At the DFT (PBEsol) level, the band of the Si-O stretch of OH bonded to Si (mixed with the bend of OH bonded to Si; the lower in wavenumber of 2 such; 2 modes per cell) at the reacting site after the step O-SiH2I* + H2O → O-SiH2(OH)* + HI (earlier: SiH2I2 binds at O-H and loses I as HI) on α-cristobalite SiO2(101) slab bearing 4.9 single silanols (≡Si-OH) per square nanometer of surface (1.6 nm² surface cell) (remark: the product may have lower forms) shows a mean length of the stretching bonds of 1.651 Å.